r2SCAN+rVV10 gives amorphous In–Ge–Hf–O (24.3 at.% In, 8.2 at.% Ge, 4.9 at.% Hf and 62.6 at.% O) (remark: a learned potential made the glass; this method failed its lab check; its conductivities tend to be low) a κ at 300 K in the Allen-Feldman model of 0.740 W m⁻¹ K⁻¹ and a 300 K thermal diffusivity of 0.304 mm²/s.
r2SCAN+rVV10 gives amorphous Al–P–Si–O (20.9 at.% Al, 8.2 at.% P, 6.4 at.% Si and 64.5 at.% O) (remark: a learned potential made the glass; this method failed its lab check; its conductivities tend to be low) a κ at 300 K in the Allen-Feldman model of 1.03 W m⁻¹ K⁻¹ and a 300 K thermal diffusivity of 0.497 mm²/s.